wurtzite gallium(III) nitride in P6$_{3}$mc, #186, $\mathrm{Te_{Ga}}$ defect, 1 in 18
functional: optB86b-vdW
net spin moment of the cell: 0.924 μB
largest spin moment on one atom: 0.222 μB

BrCaO, $\mathrm{Se_{Br}}$ defect in a sheet, 1 in 8
functional: r²SCAN
net spin moment of the cell: 1 μB
largest spin moment on one atom: 0.695 μB